At the DFT-LDA level, w-Zn0.67Mg0.33O containing uncompensated V_O at 4.17% of the O sites (cell and ions relaxed to zero stress, single Zn32Mg16O46 SQS cell) (remark: not checked against measurements) shows an electromechanical coupling coefficient k_t² of 12.3 %.
At the harmonic transition-state theory on optB88-vdW//rev-vdW-DF2 level, the reaction Rh(EtCp)(CO)2* + O* → Rh(CO)2* + cyclo[C(CH2CH3)(O)CHCHCHCH]* on Rh(111) (remark: the same calculation in rev-vdW-DF2 missed its lab check on barriers; the saddle is only one stage's, and another may be higher; DFT didn't follow the whole path) shows a log10 of the forward rate constant in s⁻¹ at 200 °C, per site at unit coverages of -7.3, a log10 of the forward rate constant in s⁻¹ at 300 °C, per site at unit coverages of -4.0, a log10 of the forward rate constant in s⁻¹ at 400 °C, per site at unit coverages of -1.7 and a log10 of the reverse rate constant in s⁻¹ at 300 °C, per site at unit coverages of 0.5.
According to rev-vdW-DF2//r2SCAN+rVV10, the ligand transfer F* + B(CH3)3 → CH3* + BF(CH3)2, which hands CH3 to a top Zn atom (originally bonded to 4 F and 1 O) on fluorinated wz-ZnO(10-10), 11.9 F nm⁻² (A = 1.34 nm² per surface cell) (remark: not checked against measurements; the surface is metastable, as it has a lower form) has an E_ads before reaction (negative = bound) of -0.33 eV, a net reaction energy including product desorption, relative to the separated reactants of -0.12 eV, a reaction energy before product desorption, relative to the separated reactants of -0.52 eV, a reaction energy of the product desorption step of 0.40 eV and an E_rxn for the most stable form of the surface found, isolated reactants to isolated products of -0.30 eV.
According to HSE, a pair made of substitutional tin and the hydrogen interstitial in Si (charge 0, spin 1/2, about C3v symmetry, nucleus: H with 1 Si at 1.56 Å, part of the defect, 4.39 Å from the atom with the most spin) (remark: this charge is never the stable one; sensitive to the k-mesh; rough, as it's sensitive to the k-mesh) has an A_iso(¹H) of 165 MHz and a ¹H anisotropic hyperfine constant b (A∥ = a + 2b) of 0.21 MHz.
According to RPBE//rev-vdW-DF2, bond scission in adsorbed N2H4 to give 2 NH2* on W(110) (remark: not checked against measurements) has a ΔE_rxn (species adsorbed separately) of -2.68 eV.
According to PBE0-D3(BJ) on r2SCAN+rVV10 geometries, the reaction Si-C + HF → Si-F + H-C of one molecule with one Si-C bond in non-crystalline SiBCN with 8 atom % H (represented by Si28B24N54C8H10) (representative scissile bond of 1.9 Å, attacked Si center bearing 3 N and 1 C, departing C bearing 2 B and 2 Si, angled 99°, 107° and 119° from that bond) (remark: the glass is a bond-switching model; this glass's gap and easiest reactions may be those of defects; the molecule splits at another bond first) has a calculated E_g(Γ) of the product cell of 4.18 eV.
According to PBEsol on r2SCAN+rVV10 geometries, a free-standing (100) film of 8 cation layers cut from tetragonal (P42/nmc) Hf0.5Zr0.5O2 (indexed on a 3.6 × 3.6 × 5.2 Å cell, Hf and Zr in alternate planes, with 2 H2O taken up on each face per 37 Å² cell) (remark: not checked against measurements) has a relative energy ΔE taking the bulk m-phase (P21/c) and isolated H2O at 0 K as zero of 131.4 meV per cation and a parent bulk phase energy with the monoclinic (P21/c) bulk set to zero of 106.7 meV per cation.
According to rev-vdW-DF2, the band of the symmetric N-H stretch of weakly hydrogen-bonded NH2 bonded to Al (2 modes per cell) at the reacting site before the step N-H* + SiMe3(NMe2) → N-SiMe3* + HNMe2 on AlN(10-10) with all Al on-top sites singly occupied by NH2 and all N on-top sites by H (A_cell = 0.9 nm²) has an intensity-weighted ⟨ν̃_harm⟩ of 3332 cm⁻¹.
At the r2SCAN on HSE06 geometries level, oxygen on the nitrogen site in orthorhombic Si2N2O in Cmc21, #36 (charge 0, spin 1/2, about C1 symmetry, nucleus: O with 2 Si at 1.62 to 1.63 Å, 4.4 Å from the atom with the most spin) (remark: this charge is never the stable one; in a test radical the isotropic part was over 25% off the all-electron value) shows an isotropic ¹⁷O HFCC of -5.62 MHz and a ¹⁷O anisotropic hfi parameter (A∥ − a)/2 of -0.84 MHz.
At the r2SCAN + Boltzmann transport with a constant mean free path level, cubic AgCdSb in F-43m, #216 (relaxed using the r2SCAN functional) (remark: not checked against measurements; without dispersion, so weakly bound layers or chains may lie too far apart) shows a transverse ordinary magnetoresistance Δρ/ρ_0 (three-axis mean, B × mean free path = 100 T·nm) of 1.5 %, a transverse ordinary magnetoresistance Δρ/ρ_0 (three-axis mean, B × mean free path = 1000 T·nm) of 45 %, a relative resistivity change from orbital motion in a longitudinal magnetic field, averaged over three axes at Bℓ = 100 T nm of 1.3 % and a relative resistivity change from orbital motion in a longitudinal magnetic field, averaged over three axes at Bℓ = 1000 T nm of 19 %.
At the r²SCAN level, an In atom (bonded to 5 O; to 6 O without the defect; 3.34 Å from the defect) at an O vacancy holding one H (charge -1; as H on metal; the missing O was bonded to 3 In and 1 Ga; nearest metals In at 1.8 Å, In at 2.4 Å, Ga at 2.6 Å, In at 3.5 Å and In at 3.6 Å) in amorphous mixed oxide of indium, gallium and zinc in the atomic proportions 2:1:1 (remark: such values missed their lab check, which had only other elements; a learned potential made the glass; it may ionize in a larger cell; metals trap two of the electrons, and in HSE06 such forms are almost never as stable as charge +1; includes a lasting rearrangement of the glass; the sign means little, as η is near 1) shows a ¹¹⁵In nuclear quadrupole coupling constant (C_Q) of 261 MHz and an EFG asymmetry parameter η of 0.94.
According to HSE06 on r2SCAN geometries, Ga-site-doped GaAs (F-43m) with 6.9×10²⁰ Cd atoms per cm³ (3.12% of that sublattice) (periodically doped with neutral impurities, r2SCAN cell parameters from before doping, excluding SOC) (remark: this method missed its lab check) has a blue shift of the absorption edge of 0.355 eV, a hole optical effective mass of 0.408 mₑ and a bare plasma energy of 1.52 eV.